Simulation summary

At the LDA level, FePb2C6P6 (space group P-3, trigonal) shows a CBM effective mass of 0.42 m₀.